Simulation summary

HfTiSiGe [Pmmm], 1 + 1 superlattice by DFT-PBEsol → Si–neighbour distance averaged over the 12 closest atoms 2.874 Å